Relaxed structures from a DFT study of Cr on Al's site at the threading edge (a-type) dislocation in AlN (P63mc)

They can include metastable forms and reference structures, such as a clean host or a free molecule. Learned potentials proposed many of the starting structures, and made any amorphous part.

The defect in the perfect supercell (Al335CrN336, charge +1, net moment 2 μB), relaxed in r2SCAN:
672
Lattice="17.088 -18.8346 0 20.1949 18.8346 0 0 0 9.9566" pbc="T T T"
Al 15.503 -14.332 0.002
Al 18.673 -14.332 0.002
Al 1.553 -0.933 0.002
Al 35.729 -0.934 0.003
Al 3.138 1.812 0.002
Al 34.144 1.812 0.003
N 17.088 -17.04 1.853
N 21.748 -14.35 1.887
N 15.532 -14.35 1.891
N 18.644 -14.35 1.891
N 10.874 -11.66 1.884
N 13.981 -11.66 1.885
N 17.088 -11.661 1.887
N 20.195 -11.66 1.885
N 23.302 -11.66 1.884
N 9.321 -8.969 1.883
N 12.428 -8.969 1.883
N 15.534 -8.97 1.884
N 18.641 -8.97 1.884
N 21.748 -8.969 1.883
N 24.855 -8.969 1.882
N 7.767 -6.278 1.883
N 10.874 -6.278 1.883
N 13.981 -6.279 1.883
N 17.088 -6.279 1.882
N 20.195 -6.279 1.882
N 23.302 -6.278 1.882
N 26.409 -6.278 1.882
N 29.516 -6.278 1.882
N 6.213 -3.587 1.884
N 9.32 -3.587 1.883
N 12.427 -3.588 1.882
N 15.534 -3.588 1.881
N 18.641 -3.588 1.881
N 21.748 -3.588 1.881
N 24.856 -3.588 1.882
N 27.963 -3.587 1.883
N 31.07 -3.587 1.884
N 1.553 -0.899 1.891
N 4.659 -0.896 1.887
N 7.766 -0.896 1.884
N 10.874 -0.897 1.882
N 13.981 -0.897 1.881
N 17.088 -0.897 1.881
N 20.195 -0.897 1.881
N 23.302 -0.897 1.881
N 26.409 -0.897 1.882
N 29.516 -0.896 1.884
N 32.624 -0.896 1.888
N 35.73 -0.899 1.891
N 3.108 1.796 1.891
N 6.213 1.794 1.885
N 9.32 1.794 1.883
N 12.427 1.794 1.881
N 15.534 1.794 1.881
N 18.642 1.794 1.881
N 21.749 1.794 1.881
N 24.856 1.794 1.882
N 27.963 1.794 1.883
N 31.07 1.794 1.885
N 34.174 1.795 1.891
N 7.767 4.484 1.884
N 10.874 4.484 1.882
N 13.981 4.484 1.881
N 17.088 4.484 1.881
N 20.195 4.484 1.881
N 23.302 4.485 1.881
N 26.409 4.485 1.882
N 29.516 4.485 1.884
N 32.623 4.484 1.887
N 9.321 7.175 1.882
N 12.428 7.175 1.882
N 15.535 7.175 1.881
N 18.642 7.175 1.881
N 21.748 7.175 1.881
N 24.855 7.175 1.882
N 27.962 7.175 1.883
N 10.874 9.866 1.882
N 13.981 9.866 1.882
N 17.088 9.866 1.882
N 20.195 9.866 1.882
N 23.302 9.866 1.882
N 26.409 9.866 1.883
N 15.535 12.557 1.883
N 18.642 12.557 1.884
N 21.748 12.557 1.884
N 24.855 12.557 1.883
N 17.089 15.248 1.885
N 20.195 15.248 1.886
N 23.301 15.248 1.885
Al 13.972 -15.242 2.485
Al 17.088 -15.218 2.479
Al 20.205 -15.241 2.485
Al 12.423 -12.552 2.476
Al 21.753 -12.552 2.476
Al 15.532 -12.544 2.48
Al 18.645 -12.544 2.48
Al 10.873 -9.863 2.473
Al 13.98 -9.86 2.474
Al 17.088 -9.859 2.475
Al 20.197 -9.86 2.474
Al 23.304 -9.863 2.473
Al 26.41 -9.865 2.471
Al 9.321 -7.175 2.472
Al 12.428 -7.173 2.472
Al 15.535 -7.171 2.472
Al 18.642 -7.171 2.472
Al 21.749 -7.173 2.472
Al 24.856 -7.174 2.471
Al 27.962 -7.175 2.471
Al 4.664 -4.488 2.474
Al 7.77 -4.486 2.473
Al 10.875 -4.484 2.472
Al 13.982 -4.483 2.471
Al 17.088 -4.482 2.471
Al 20.195 -4.483 2.471
Al 23.301 -4.484 2.471
Al 26.407 -4.485 2.471
Al 29.513 -4.486 2.472
Al 3.116 -1.802 2.48
Al 6.219 -1.797 2.475
Al 9.324 -1.794 2.472
Al 12.429 -1.793 2.471
Al 15.535 -1.793 2.47
Al 18.642 -1.793 2.47
Al 21.748 -1.793 2.47
Al 24.854 -1.794 2.471
Al 27.959 -1.795 2.472
Al 31.063 -1.797 2.475
Al 34.167 -1.802 2.48
Al 1.578 0.883 2.479
Al 4.673 0.894 2.48
Al 7.773 0.896 2.474
Al 10.877 0.897 2.472
Al 13.982 0.897 2.47
Al 17.088 0.897 2.47
Al 20.195 0.897 2.47
Al 23.3 0.897 2.47
Al 26.406 0.896 2.472
Al 29.51 0.896 2.474
Al 32.61 0.893 2.48
Al 35.705 0.883 2.479
Al 6.22 3.589 2.475
Al 9.325 3.588 2.472
Al 12.43 3.587 2.471
Al 15.535 3.587 2.47
Al 18.641 3.587 2.47
Al 21.748 3.587 2.47
Al 24.853 3.587 2.471
Al 27.959 3.588 2.473
Al 31.063 3.589 2.476
Al 7.771 6.28 2.473
Al 10.876 6.278 2.471
Al 13.982 6.278 2.471
Al 17.088 6.277 2.47
Al 20.195 6.277 2.47
Al 23.301 6.277 2.471
Al 26.407 6.278 2.472
Al 29.513 6.28 2.473
Al 12.428 8.968 2.471
Al 15.534 8.967 2.471
Al 18.641 8.967 2.471
Al 21.748 8.967 2.471
Al 24.855 8.968 2.472
Al 27.961 8.969 2.472
Al 13.98 11.658 2.472
Al 17.087 11.656 2.472
Al 20.195 11.656 2.473
Al 23.303 11.656 2.473
Al 26.41 11.658 2.472
Al 15.531 14.346 2.474
Al 18.64 14.344 2.475
Al 21.75 14.344 2.476
Al 20.195 17.03 2.485
N 17.088 -15.253 4.373
N 13.981 -15.247 4.38
N 20.195 -15.247 4.38
N 12.428 -12.557 4.375
N 15.535 -12.558 4.378
N 18.641 -12.558 4.378
N 21.748 -12.557 4.375
N 10.875 -9.866 4.373
N 13.982 -9.866 4.374
N 17.088 -9.867 4.374
N 20.194 -9.867 4.374
N 23.301 -9.866 4.372
N 26.408 -9.866 4.371
N 9.321 -7.175 4.372
N 12.428 -7.175 4.372
N 15.535 -7.175 4.372
N 18.641 -7.175 4.372
N 21.748 -7.175 4.372
N 24.855 -7.175 4.371
N 27.962 -7.175 4.371
N 4.66 -4.483 4.374
N 7.767 -4.484 4.372
N 10.874 -4.484 4.371
N 13.981 -4.485 4.371
N 17.088 -4.485 4.371
N 20.195 -4.485 4.371
N 23.302 -4.485 4.371
N 26.409 -4.484 4.371
N 29.516 -4.484 4.372
N 3.106 -1.792 4.378
N 6.213 -1.793 4.374
N 9.32 -1.794 4.372
N 12.427 -1.794 4.371
N 15.534 -1.794 4.37
N 18.641 -1.794 4.37
N 21.748 -1.794 4.37
N 24.855 -1.794 4.371
N 27.963 -1.794 4.372
N 31.07 -1.793 4.374
N 34.177 -1.793 4.378
N 1.548 0.9 4.373
N 4.659 0.897 4.378
N 7.766 0.897 4.374
N 10.874 0.897 4.371
N 13.981 0.897 4.37
N 17.088 0.897 4.37
N 20.195 0.897 4.37
N 23.302 0.897 4.37
N 26.409 0.897 4.371
N 29.517 0.897 4.374
N 32.624 0.897 4.378
N 35.734 0.9 4.373
N 6.213 3.587 4.375
N 9.32 3.587 4.372
N 12.427 3.587 4.371
N 15.534 3.588 4.37
N 18.642 3.588 4.37
N 21.749 3.588 4.37
N 24.856 3.588 4.371
N 27.963 3.587 4.372
N 31.07 3.587 4.375
N 7.767 6.278 4.373
N 10.874 6.278 4.371
N 13.981 6.278 4.37
N 17.088 6.278 4.37
N 20.195 6.278 4.37
N 23.302 6.278 4.371
N 26.409 6.278 4.372
N 29.516 6.278 4.373
N 12.427 8.969 4.371
N 15.534 8.969 4.371
N 18.642 8.969 4.371
N 21.749 8.969 4.371
N 24.856 8.969 4.371
N 27.963 8.969 4.372
N 13.981 11.66 4.372
N 17.088 11.66 4.372
N 20.195 11.66 4.373
N 23.302 11.66 4.373
N 26.409 11.66 4.372
N 15.535 14.351 4.374
N 18.641 14.351 4.375
N 21.748 14.351 4.375
N 20.195 17.041 4.38
Al 17.088 -17.041 4.964
Al 15.529 -14.345 4.964
Al 18.648 -14.344 4.964
Al 21.756 -14.346 4.966
Al 10.871 -11.657 4.963
Al 13.977 -11.655 4.965
Al 17.088 -11.653 4.966
Al 20.199 -11.655 4.965
Al 23.306 -11.656 4.962
Al 9.319 -8.968 4.961
Al 12.426 -8.966 4.962
Al 15.534 -8.965 4.963
Al 18.642 -8.965 4.963
Al 21.75 -8.966 4.962
Al 24.857 -8.967 4.961
Al 7.768 -6.279 4.961
Al 10.874 -6.277 4.961
Al 13.981 -6.276 4.961
Al 17.088 -6.276 4.961
Al 20.195 -6.276 4.961
Al 23.302 -6.277 4.96
Al 26.409 -6.278 4.96
Al 29.515 -6.28 4.961
Al 6.216 -3.59 4.963
Al 9.323 -3.588 4.961
Al 12.429 -3.587 4.96
Al 15.535 -3.586 4.96
Al 18.642 -3.586 4.96
Al 21.748 -3.587 4.96
Al 24.854 -3.587 4.96
Al 27.96 -3.588 4.961
Al 31.066 -3.59 4.963
Al 1.555 -0.905 4.964
Al 4.666 -0.9 4.966
Al 7.771 -0.898 4.963
Al 10.876 -0.897 4.961
Al 13.982 -0.896 4.96
Al 17.088 -0.896 4.959
Al 20.195 -0.896 4.959
Al 23.301 -0.897 4.96
Al 26.406 -0.897 4.961
Al 29.512 -0.898 4.963
Al 32.617 -0.9 4.966
Al 35.727 -0.905 4.964
Al 3.115 1.796 4.964
Al 6.22 1.795 4.965
Al 9.325 1.794 4.962
Al 12.43 1.794 4.96
Al 15.535 1.794 4.959
Al 18.642 1.794 4.959
Al 21.748 1.794 4.959
Al 24.853 1.794 4.96
Al 27.958 1.794 4.962
Al 31.063 1.795 4.965
Al 34.168 1.796 4.964
Al 7.772 4.486 4.962
Al 10.877 4.485 4.961
Al 13.982 4.484 4.96
Al 17.088 4.484 4.959
Al 20.195 4.484 4.959
Al 23.301 4.484 4.96
Al 26.406 4.485 4.961
Al 29.511 4.486 4.963
Al 32.615 4.489 4.966
Al 9.323 7.176 4.961
Al 12.429 7.175 4.96
Al 15.535 7.174 4.96
Al 18.641 7.173 4.96
Al 21.748 7.174 4.96
Al 24.854 7.174 4.96
Al 27.96 7.176 4.961
Al 10.875 9.866 4.96
Al 13.981 9.864 4.96
Al 17.088 9.863 4.961
Al 20.195 9.863 4.961
Al 23.302 9.863 4.961
Al 26.408 9.865 4.961
Al 15.533 12.553 4.962
Al 18.641 12.551 4.962
Al 21.749 12.552 4.963
Al 24.856 12.554 4.962
Al 17.086 15.241 4.965
Al 20.195 15.238 4.966
Al 23.304 15.242 4.965
N 17.088 -17.041 6.874
N 15.536 -14.352 6.868
N 18.64 -14.352 6.868
N 21.748 -14.35 6.866
N 10.874 -11.66 6.863
N 13.982 -11.661 6.865
N 17.088 -11.661 6.866
N 20.194 -11.661 6.865
N 23.302 -11.66 6.862
N 9.321 -8.969 6.861
N 12.428 -8.969 6.862
N 15.535 -8.97 6.862
N 18.641 -8.97 6.862
N 21.748 -8.969 6.862
N 24.855 -8.969 6.861
N 7.767 -6.278 6.861
N 10.874 -6.278 6.861
N 13.981 -6.279 6.861
N 17.088 -6.279 6.861
N 20.195 -6.279 6.86
N 23.302 -6.279 6.86
N 26.409 -6.278 6.86
N 29.516 -6.278 6.861
N 6.213 -3.587 6.863
N 9.32 -3.587 6.861
N 12.427 -3.588 6.86
N 15.534 -3.588 6.86
N 18.641 -3.588 6.86
N 21.748 -3.588 6.86
N 24.856 -3.588 6.86
N 27.963 -3.587 6.861
N 31.07 -3.587 6.862
N 1.552 -0.895 6.868
N 4.659 -0.896 6.866
N 7.766 -0.897 6.863
N 10.874 -0.897 6.861
N 13.981 -0.897 6.86
N 17.088 -0.897 6.859
N 20.195 -0.897 6.859
N 23.302 -0.897 6.86
N 26.409 -0.897 6.86
N 29.516 -0.896 6.862
N 32.624 -0.896 6.866
N 35.731 -0.895 6.868
N 3.105 1.794 6.868
N 6.212 1.794 6.865
N 9.32 1.794 6.862
N 12.427 1.794 6.86
N 15.534 1.794 6.859
N 18.642 1.794 6.859
N 21.749 1.794 6.859
N 24.856 1.794 6.86
N 27.963 1.794 6.862
N 31.071 1.794 6.865
N 34.178 1.794 6.868
N 7.767 4.484 6.862
N 10.874 4.484 6.86
N 13.981 4.484 6.859
N 17.088 4.484 6.859
N 20.195 4.484 6.859
N 23.302 4.484 6.86
N 26.409 4.485 6.861
N 29.516 4.485 6.863
N 32.623 4.484 6.866
N 9.321 7.175 6.861
N 12.428 7.175 6.86
N 15.535 7.175 6.86
N 18.642 7.175 6.86
N 21.748 7.175 6.86
N 24.855 7.175 6.86
N 27.962 7.175 6.861
N 10.874 9.866 6.86
N 13.981 9.866 6.86
N 17.088 9.866 6.86
N 20.195 9.866 6.861
N 23.302 9.866 6.861
N 26.409 9.866 6.861
N 15.535 12.557 6.862
N 18.642 12.557 6.862
N 21.748 12.557 6.862
N 24.855 12.557 6.862
N 17.089 15.248 6.865
N 20.195 15.248 6.866
N 23.301 15.248 6.865
Al 17.088 -15.239 7.423
Al 26.41 -9.865 7.45
Al 21.749 -7.173 7.45
Al 24.856 -7.174 7.45
Al 27.962 -7.175 7.45
Al 10.875 -4.484 7.45
Al 13.982 -4.483 7.449
Al 17.088 -4.482 7.449
Al 20.195 -4.483 7.449
Al 23.301 -4.484 7.449
Al 26.407 -4.485 7.449
Al 12.429 -1.793 7.449
Al 15.535 -1.793 7.449
Al 18.642 -1.793 7.449
Al 21.748 -1.793 7.449
Al 24.854 -1.794 7.449
Al 1.56 0.893 7.424
Al 10.877 0.897 7.45
Al 13.982 0.897 7.449
Al 17.088 0.897 7.448
Al 20.195 0.897 7.448
Al 23.3 0.897 7.449
Al 26.406 0.896 7.45
Al 35.723 0.893 7.423
Al 12.43 3.587 7.449
Al 15.535 3.587 7.449
Al 18.641 3.587 7.448
Al 21.748 3.587 7.449
Al 24.853 3.587 7.449
Al 10.876 6.278 7.45
Al 13.982 6.278 7.449
Al 17.088 6.277 7.449
Al 20.195 6.277 7.449
Al 23.301 6.277 7.449
Al 26.407 6.278 7.45
Al 12.428 8.968 7.449
Al 15.534 8.967 7.449
Al 18.641 8.967 7.449
Al 21.748 8.967 7.45
Al 24.855 8.968 7.45
Al 13.98 11.658 7.45
Al 13.974 -15.243 7.452
Al 20.202 -15.243 7.452
Al 12.424 -12.552 7.453
Al 21.753 -12.552 7.453
Al 15.533 -12.548 7.452
Al 18.643 -12.548 7.452
Al 10.873 -9.863 7.451
Al 13.98 -9.861 7.451
Al 17.088 -9.86 7.452
Al 20.196 -9.861 7.451
Al 23.304 -9.863 7.451
Al 9.321 -7.175 7.45
Al 12.428 -7.173 7.45
Al 15.535 -7.172 7.45
Al 18.642 -7.172 7.45
Al 4.663 -4.488 7.452
Al 7.77 -4.486 7.451
Al 29.513 -4.486 7.45
Al 3.113 -1.799 7.452
Al 6.219 -1.796 7.452
Al 9.324 -1.794 7.451
Al 27.959 -1.795 7.45
Al 31.064 -1.797 7.452
Al 34.17 -1.799 7.452
Al 4.668 0.894 7.452
Al 7.772 0.896 7.451
Al 29.511 0.896 7.451
Al 32.615 0.894 7.452
Al 6.22 3.589 7.452
Al 9.325 3.588 7.451
Al 27.959 3.588 7.451
Al 31.063 3.589 7.453
Al 7.771 6.28 7.451
Al 29.513 6.28 7.451
Al 27.961 8.969 7.45
Al 17.087 11.656 7.451
Al 20.195 11.656 7.451
Al 23.303 11.656 7.451
Al 26.41 11.658 7.45
Al 15.531 14.347 7.451
Al 18.64 14.344 7.453
Al 21.75 14.345 7.453
Al 20.195 17.032 7.452
N 26.408 -9.866 9.35
N 21.748 -7.175 9.35
N 24.855 -7.175 9.349
N 27.962 -7.175 9.349
N 10.874 -4.484 9.35
N 13.981 -4.485 9.349
N 17.088 -4.484 9.349
N 20.195 -4.485 9.349
N 23.302 -4.485 9.349
N 26.409 -4.484 9.349
N 12.427 -1.794 9.349
N 15.534 -1.794 9.348
N 18.641 -1.794 9.348
N 21.748 -1.794 9.348
N 24.855 -1.794 9.349
N 10.874 0.897 9.35
N 13.981 0.897 9.349
N 17.088 0.897 9.348
N 20.195 0.897 9.348
N 23.302 0.897 9.349
N 26.409 0.897 9.35
N 12.427 3.587 9.349
N 15.534 3.588 9.348
N 18.642 3.588 9.348
N 21.749 3.588 9.348
N 24.856 3.588 9.349
N 10.874 6.278 9.349
N 13.981 6.278 9.349
N 17.088 6.278 9.348
N 20.195 6.278 9.349
N 23.302 6.278 9.349
N 26.409 6.278 9.35
N 12.427 8.969 9.349
N 15.534 8.969 9.349
N 18.642 8.969 9.349
N 21.749 8.969 9.35
N 24.856 8.969 9.35
N 13.981 11.66 9.35
N 17.088 -15.255 9.36
N 13.98 -15.246 9.355
N 20.196 -15.246 9.355
N 12.429 -12.556 9.353
N 15.537 -12.56 9.354
N 18.639 -12.56 9.354
N 21.747 -12.556 9.353
N 10.875 -9.866 9.351
N 13.982 -9.866 9.351
N 17.088 -9.867 9.352
N 20.194 -9.866 9.351
N 23.301 -9.866 9.351
N 9.321 -7.175 9.35
N 12.428 -7.175 9.35
N 15.535 -7.175 9.35
N 18.641 -7.175 9.35
N 4.66 -4.483 9.352
N 7.767 -4.484 9.351
N 29.516 -4.484 9.35
N 3.105 -1.789 9.354
N 6.212 -1.793 9.353
N 9.32 -1.794 9.35
N 27.963 -1.794 9.35
N 31.071 -1.793 9.352
N 34.178 -1.789 9.354
N 1.546 0.901 9.36
N 4.655 0.896 9.354
N 7.766 0.896 9.351
N 29.517 0.896 9.351
N 32.628 0.897 9.354
N 35.736 0.901 9.361
N 6.214 3.587 9.353
N 9.32 3.587 9.35
N 27.963 3.587 9.351
N 31.069 3.587 9.353
N 7.767 6.278 9.351
N 29.517 6.278 9.351
N 27.963 8.969 9.35
N 17.088 11.66 9.35
N 20.195 11.66 9.351
N 23.302 11.66 9.351
N 26.409 11.66 9.35
N 15.534 14.352 9.351
N 18.641 14.351 9.353
N 21.749 14.351 9.353
N 20.195 17.039 9.355
Cr 17.087 -17.041 9.913
Al 21.761 -14.343 9.944
Al 10.87 -11.656 9.941
Al 13.976 -11.652 9.943
Al 17.088 -11.652 9.945
Al 20.2 -11.652 9.942
Al 23.306 -11.656 9.941
Al 9.32 -8.968 9.94
Al 12.426 -8.966 9.94
Al 15.534 -8.964 9.941
Al 18.642 -8.964 9.941
Al 21.75 -8.966 9.94
Al 24.857 -8.967 9.939
Al 7.768 -6.279 9.94
Al 10.874 -6.277 9.939
Al 13.981 -6.276 9.939
Al 17.088 -6.275 9.939
Al 20.195 -6.276 9.939
Al 23.302 -6.277 9.939
Al 26.408 -6.278 9.939
Al 29.515 -6.28 9.939
Al 6.217 -3.59 9.941
Al 9.323 -3.588 9.94
Al 12.429 -3.587 9.939
Al 15.535 -3.586 9.938
Al 18.642 -3.586 9.938
Al 21.748 -3.587 9.938
Al 24.854 -3.587 9.938
Al 27.96 -3.589 9.939
Al 31.066 -3.59 9.941
Al 4.666 -0.9 9.945
Al 7.771 -0.898 9.941
Al 10.876 -0.897 9.939
Al 13.982 -0.896 9.938
Al 17.088 -0.896 9.938
Al 20.195 -0.896 9.938
Al 23.301 -0.897 9.938
Al 26.406 -0.897 9.939
Al 29.511 -0.899 9.941
Al 32.616 -0.9 9.945
Al 6.222 1.795 9.942
Al 9.325 1.794 9.94
Al 12.43 1.794 9.938
Al 15.535 1.794 9.938
Al 18.642 1.794 9.937
Al 21.748 1.794 9.938
Al 24.853 1.794 9.938
Al 27.958 1.794 9.94
Al 31.06 1.795 9.943
Al 7.773 4.486 9.941
Al 10.877 4.485 9.939
Al 13.982 4.484 9.938
Al 17.088 4.484 9.938
Al 20.195 4.484 9.938
Al 23.301 4.484 9.938
Al 26.406 4.485 9.939
Al 29.51 4.486 9.941
Al 32.61 4.492 9.944
Al 9.323 7.176 9.939
Al 12.429 7.175 9.938
Al 15.535 7.174 9.938
Al 18.641 7.174 9.938
Al 21.748 7.174 9.938
Al 24.854 7.174 9.939
Al 27.96 7.176 9.94
Al 10.875 9.866 9.939
Al 13.981 9.864 9.939
Al 17.087 9.863 9.939
Al 20.195 9.863 9.939
Al 23.302 9.863 9.939
Al 26.408 9.865 9.939
Al 15.533 12.553 9.94
Al 18.64 12.551 9.941
Al 21.749 12.551 9.941
Al 24.857 12.554 9.94
Al 17.084 15.239 9.942
Al 20.195 15.232 9.944
Al 23.305 15.239 9.943
